Computed values

HISS gives Sr on Hf's site next to a vacancy of O in monoclinic HfO2 (P21/c) (on the O site with 3 Hf neighbours at a mean 2.08 Å, net spin 0 μB at charge +2 and 1 μB at charge +1, in a metastable form at charge +1) (remark: one charge is never the lowest (negative U); the host also self-traps holes; such barriers missed their lab check, and real ones can be far lower) a classical activation energy for hole capture at charge +1, from the CC diagram of 2.25 eV and a ΔEb for h⁺ capture (Marcus), initial charge state +1 of 1.66 eV. DD-r2SCAN predicts that an Ir atom occupying an Al lattice site in AlN (total magnetization (μB): 1 for q = -3, 0 for q = -4) (remark: an unsure charge correction; such barriers missed their lab check, and real ones can be far lower) has a ΔEb for electron capture, q = -3 (classical, from potential energy curves along the configuration coordinate) of 0.05 eV and a Marcus activation energy for electron capture by the defect in charge state -3 of 0.05 eV. r²SCAN gives a Ta atom occupying a Hf lattice site in ordered Hf0.5Zr0.5O2 (Pc) (total magnetization (μB): 0 for q = +1, 1 for q = 0) (remark: from an extrapolated curve; such barriers missed their lab check, and real ones can be far lower) a ΔEb for electron capture, q = +1 (classical, from potential energy curves along the configuration coordinate) of 0.01 eV and a Marcus activation energy for electron capture by the defect in charge state +1 of 0.02 eV. HISS gives a Mg atom occupying a Ti lattice site in anatase TiO2 (I4_1/amd) (total magnetization (μB): 1 for q = +1, 0 for q = 0) (remark: the same atoms are lower as another defect; the host also self-traps holes; such barriers missed their lab check, and real ones can be far lower) a classical activation energy for hole capture at charge 0, from the CC diagram of 0.01 eV and a ΔEb for h⁺ capture (Marcus), initial charge state 0 of 0.01 eV. HSE gives the F-Hf pair (F_O–Hf_Si) in alpha-quartz SiO2 (spin-polarized, total moment 1 μB at charge state 0 and 0 μB at charge state -1, not the lowest-energy structure but a metastable one at charge state 0) (remark: one charge is never the lowest (negative U); it has rearranged away from the named sites; one vibration describes it poorly; such barriers missed their lab check, and real ones can be far lower) a ΔEb for electron capture, q = 0 (classical, from potential energy curves along the configuration coordinate) of 0.04 eV, a Marcus activation energy for electron capture by the defect in charge state 0 of 0.08 eV and a ΔEb for h⁺ capture (Marcus), initial charge state -1 of 0.36 eV. r²SCAN gives a Ta atom occupying an Al lattice site in α-Al2O3 (R-3c) (total magnetization (μB): 1 for q = +1, 2 for q = 0) (remark: from an extrapolated curve; such barriers missed their lab check, and real ones can be far lower) a ΔEb for electron capture, q = +1 (classical, from potential energy curves along the configuration coordinate) of 0.34 eV. HISS gives the In-vacancy pair (In_Zn–Vac_Zn) in ZnO (total magnetization (μB): 2 for q = +1, 1 for q = 0) (remark: from an extrapolated curve; such barriers missed their lab check, and real ones can be far lower) a ΔEb for electron capture, q = +1 (classical, from potential energy curves along the configuration coordinate) of 0.40 eV and a classical activation energy for hole capture at charge 0, from the CC diagram of 0.00 eV.